DFT results

According to transition-state theory on r2SCAN+rVV10, H2 adsorbed on TiN(111), with a full layer of O in the places of the next N, and H on one O in three, carrying the product of O-H* + MoCp2H2 → O-MoH(C5H5)2* + H2 (0.93 nm² cell, gas at 10 Pa) (remark: not checked against measurements; the precursor's own reaction is doubtful; the reference surface relaxed to a lower form) has a log₁₀ of the equilibrium fractional surface coverage of the undissociated molecule at 250 °C, reactions excluded of -7.8.
According to r2SCAN+rVV10, the reaction RuO4 → RuO3* + O* at a full inhibitor layer of (dimethylamino)dimethyl(octyl)silane (bound by SiMe2(nOct)(NMe2) → SiC12H28N* + ½ H2; 1.9 per nm²), less one molecule per cell, on bare Ru(0001) surface (slab cell with a surface area of 1.57 nm²) (remark: the reference layer relaxed to a lower form) has a Bader net atomic charge of the reacting O at the saddle point of -0.92 e.
At the HSE06-D3(BJ)//r2SCAN+rVV10 level, bis(ethylcyclopentadienyl)ruthenium adsorbed on a full inhibitor layer of (dimethylamino)dimethyl(3,3,3-trifluoropropyl)silane (bound by SiMe2(C2H4CF3)(NMe2) + H* → SiC5H10F3* + C2H7N; 2.1 per nm²), less one molecule per cell, on OH-terminated amorphous SiO2 (4.1 OH nm⁻²) (slab cell with a surface area of 1.45 nm²) (remark: not checked against measurements; one patch of a glass that a learned potential made; the slab has a lower form) shows a molecular adsorption energy (negative if bound) of -1.20 eV.
At the r2SCAN+rVV10 level, the reaction Ru(tmm)(CO)3 → Ru(tmm)(CO)2* + CO* (Ru(tmm)(CO)3 = tricarbonyl(trimethylenemethane)ruthenium) at a full inhibitor layer of p-toluidine (bound by toluidine → C7H8N* + ½ H2; 4.0 per nm²) on bare Cu(111) surface (slab cell with a surface area of 1.48 nm²) (remark: not checked against measurements; a surface atom is drawn up, over an unknown barrier; the inhibitors move aside, over an unknown barrier) shows a reaction energy from the separated reactants to the adsorbed products of 1.26 eV.
At the ωB97M-V//r2SCAN+rVV10 level, the reaction Ru(dmbd)(CO)3 → RuC9H10O3* (in which its C bonds to the surface's O; Ru(dmbd)(CO)3 = tricarbonyl(2,3-dimethylbutadiene)ruthenium) on bare amorphous HfO2 (1.19 nm² cell) (remark: not checked against measurements; one patch of a glass that a learned potential made) shows a reaction energy from the separated reactants to the adsorbed products of -1.48 eV.
At the transition-state theory on HSE06-D3(BJ)//r2SCAN+rVV10 level, the reaction Si-H* + MoO2(acac)2 → Si-MoO2(acac)* + Hacac (MoO2(acac)2 = bis(acetylacetonato)dioxomolybdenum) on H-passivated Si(100)-2×1 with each dimer atom bonded to one H (surface cell area 2.36 nm², p = 10 Pa) (remark: r2SCAN+rVV10 missed its lab check on sticking probabilities; with estimated vibrations) shows a log10 k_fwd (k_fwd in s⁻¹, adsorbed reactant) at 250 °C of -8.8.
At the transition-state theory on optB88-vdW//r2SCAN+rVV10 level, Mo(CO)6 adsorbed on a full inhibitor layer of aniline (bound by aniline → C6H6N* + ½ H2; 2.7 per nm²) on bare W(110) surface (slab cell with a surface area of 1.48 nm²) (remark: not checked against measurements; with estimated vibrations) shows an Arrhenius activation energy for molecular desorption (250 °C) of 0.60 eV, a log10[k_des,mol (s⁻¹)] at 150 °C of 9.3, a log10[k_des,mol (s⁻¹)] at 250 °C of 10.7 and a log10[k_des,mol (s⁻¹)] at 350 °C of 11.6.